Task: estimate the PET-OMat-S (machine-learned potential) result for a Zn-on-Au substitution (Zn_Au) in rhombohedral Cs₅AuAs₂ [No. 166] (1/4 substitution).
Answer: substitution energy 0.77 eV

Q: What does HSE06 give for a W-on-Ti substitution (W_Ti) in tetragonal HfTiZn₂ [No. 123] (1/8 substitution) (remark: doubtful: it includes the strain energy of another functional's geometry)?
A: The substitution energy is 2.00 eV.

Task: estimate the r2SCAN result for a Zn-on-Al substitution (Zn_Al) (site 1 of 2) in trigonal Sc₉Al₃O₂ [No. 164] (1/6 substitution).
Answer: substitution energy 0.36 eV

Task: estimate the PBEsol result for a Se-on-Te substitution (Se_Te) (5-fold site) in orthorhombic La₄Te₇ [No. 35] (1/21 substitution).
Answer: substitution energy -0.54 eV

Task: estimate the r²SCAN-L result for Ca substituting for Zn in ilmenite-type ZnSnO3 [R-3] (1 in 8) (remark: doubtful: it includes the strain energy of another functional's geometry).
Answer: substitution energy -3.48 eV

Q: What does vdW-DF2 give for a Nb-on-Ca substitution (Nb_Ca) in orthorhombic CaCu₂O₃ [No. 59] (1/8 substitution) (remark: doubtful: it includes the strain energy of another functional's geometry)?
A: The substitution energy is -0.84 eV.

Task: estimate the LDA result for a Re-on-Si substitution (Re_Si) in CsCl-type RuSi (1/16 substitution) (remark: doubtful: it includes the strain energy of another functional's geometry).
Answer: substitution energy 3.98 eV

Q: What does optB88-vdW give for an As-on-S substitution (As_S) (site 2 of 3) in triclinic Pt₄S₃Se₄Te [No. 1] (1/6 substitution) (remark: doubtful: it includes the strain energy of another functional's geometry)?
A: The substitution energy is 0.50 eV.